Computed values

r²SCAN molecular dynamics gives the recoil ejection of W from the surface of bare W(110) (kick along the outward normal to the W atom, which has 10 W-W bonds to the surface and is outermost, 0.85 nm² cell at 0 K, one trajectory after a recoil of 11.18 eV) a kinetic energy of the tungsten atom's motion normal to the surface at 15.94 fs into the trajectory of 10.00 eV, a kinetic energy of the tungsten atom's motion normal to the surface at 33.28 fs into the trajectory of 8.29 eV, a kinetic energy of the tungsten atom's motion normal to the surface at 49.12 fs into the trajectory of 6.75 eV, a kinetic energy of the tungsten atom's motion normal to the surface at 70.85 fs into the trajectory of 4.85 eV, a kinetic energy of the tungsten atom's motion normal to the surface at 96.8 fs into the trajectory of 3.26 eV and a kinetic energy of the tungsten atom's motion normal to the surface at 123.11 fs into the trajectory of 2.20 eV.